Q: What does HSE06 on r2SCAN geometries give for a Ga atom (neighbours O at 1.85, 1.89 and 1.90 Å; H at 1.66 Å; nearest metal Ga at 2.75 Å; 1.66 Å from the defect) at an O vacancy holding one H (charge 0; as H on metal; the missing O was bonded to 3 Ga; nearest metals Ga at 1.8 Å, Ga at 1.9 Å, Ga at 2.2 Å, Ga at 3.3 Å and In at 3.9 Å) in amorphous In-Ga oxide (In:Ga = 1:5) (remark: a learned potential made the glass; the structure isn't a minimum in HSE06; this form is never the stable one in HSE06)?
A: The s-orbital spin population in the atom's PAW sphere is 0.011 electrons, the p component of the local spin magnetization in the PAW sphere is 0.018 electrons and the atomic d spin population ρ_d within the PAW radius is 0.009 electrons.

Q: What does HSE06 on r2SCAN geometries give for a Zn atom (neighbours O at 1.93, 1.95, 1.99 and 2.01 Å; nearest metal Zn at 2.86 Å; 4.47 Å from the defect) at an O vacancy holding two H (charge +1; as two H on metals; the missing O was bonded to 2 Ga and 1 Zn; nearest metals Zn at 1.8 Å, Ga at 1.9 Å, Ga at 2.2 Å, Ga at 3.0 Å and Ga at 3.3 Å) in a-GaZnO (Ga:Zn = 2:1) (remark: a learned potential made the glass; the structure isn't a minimum in HSE06; this form is never the stable one in HSE06)?
A: The s-orbital spin population in the atom's PAW sphere is -0.001 electrons, the p component of the local spin magnetization in the PAW sphere is 0.002 electrons and the atomic d spin population ρ_d within the PAW radius is 0.005 electrons.

Task: estimate the LAK on r2SCAN geometries result for an O atom (neighbours Ga at 1.85 Å (which has 3 O), Zn at 1.96 Å (4 O), Zn at 2.02 Å (4 O); 2.94 Å from the defect) at an O vacancy (charge +1; the missing O was bonded to 1 Ga and 2 Zn; nearest metals Ga at 1.7 Å, Zn at 1.9 Å, Zn at 2.3 Å, Zn at 3.3 Å and Zn at 3.6 Å) in a-GaZnO (Ga:Zn = 1:5) (remark: a learned potential made the glass; the structure isn't a minimum in HSE06; this form is never the stable one in HSE06).
Answer: s-orbital spin population in the atom's PAW sphere 0.004 electrons and p component of the local spin magnetization in the PAW sphere 0.052 electrons

Q: What does HSE06 on r2SCAN geometries give for an In atom (neighbours O at 2.07, 2.13, 2.14, 2.31, 2.40 and 2.44 Å; nearest metal In at 3.11 Å; 4.79 Å from the defect) at an O vacancy (charge +1; the missing O was bonded to 3 In; nearest metals In at 2.0 Å, In at 2.0 Å, In at 2.4 Å, Ga at 3.2 Å and In at 3.5 Å) in a-InGaO (In:Ga = 1:1) (remark: a learned potential made the glass; this form is never the stable one in HSE06)?
A: The s-orbital spin population in the atom's PAW sphere is 0.004 electrons, the p component of the local spin magnetization in the PAW sphere is 0.003 electrons and the atomic d spin population ρ_d within the PAW radius is 0.001 electrons.

Q: What does LAK on r2SCAN geometries give for an O atom (neighbours Ga at 1.92 Å (which has 6 O), In at 2.05 Å (5 O), Zn at 2.10 Å (5 O), In at 2.34 Å (5 O); 3.54 Å from the defect) at an O vacancy (charge +1; the missing O was bonded to 3 In and 1 Ga; nearest metals In at 2.1 Å, In at 2.3 Å, Ga at 2.7 Å, In at 2.8 Å and In at 3.6 Å) in a-InGaZnO4 obtained at a quenching rate of 270 K ps⁻¹ (remark: a learned potential made the glass; it may ionize in a larger cell; this form is never the stable one in HSE06)?
A: The s-orbital spin population in the atom's PAW sphere is 0.005 electrons and the p component of the local spin magnetization in the PAW sphere is 0.042 electrons.

Q: What does LAK on r2SCAN geometries give for an In atom (neighbours O at 2.09, 2.10, 2.12, 2.23 and 2.36 Å; nearest metal In at 3.07 Å; 4.68 Å from the defect) at an O vacancy (charge +1; the missing O was bonded to 3 In and 1 Ga; nearest metals Ga at 1.8 Å, In at 2.3 Å, In at 2.4 Å, In at 3.2 Å and In at 3.7 Å) in a-InGaO (In:Ga = 3:1) (remark: a learned potential made the glass; it may ionize in a larger cell; this form is never the stable one in HSE06)?
A: The s-orbital spin population in the atom's PAW sphere is 0.004 electrons, the p component of the local spin magnetization in the PAW sphere is 0.002 electrons and the atomic d spin population ρ_d within the PAW radius is 0.001 electrons.

Task: estimate the r2SCAN result for an In atom (neighbours O at 2.13, 2.14, 2.16, 2.20, 2.31 and 2.43 Å; nearest metal Zn at 3.11 Å; 4.53 Å from the defect) at an O vacancy (charge +1; the missing O was bonded to 3 In and 1 Zn; nearest metals In at 2.1 Å, In at 2.5 Å, Zn at 2.6 Å, In at 2.9 Å and Zn at 3.4 Å) in a-InZnO (In:Zn = 1:1) (remark: a learned potential made the glass; it may ionize in a larger cell; this form is never the stable one in HSE06).
Answer: s-orbital spin population in the atom's PAW sphere 0.003 electrons, p component of the local spin magnetization in the PAW sphere 0.002 electrons and atomic d spin population ρ_d within the PAW radius 0.001 electrons

Task: estimate the LAK on r2SCAN geometries result for an O atom (neighbours Ga at 1.86 Å (which has 3 O), Zn at 2.01 Å (5 O), Zn at 2.05 Å (4 O), Zn at 2.20 Å (4 O); 1.71 Å from the defect) at an O vacancy holding one H (charge 0; as H on metal; the missing O was bonded to 1 Ga and 3 Zn; nearest metals Zn at 1.5 Å, Ga at 2.1 Å, Zn at 2.6 Å, Zn at 3.1 Å and Ga at 3.2 Å) in amorphous In-Ga-Zn-O (In:Ga:Zn = 1:3:6) (remark: a learned potential made the glass; this form is never the stable one in HSE06).
Answer: s-orbital spin population in the atom's PAW sphere 0.004 electrons and p component of the local spin magnetization in the PAW sphere 0.084 electrons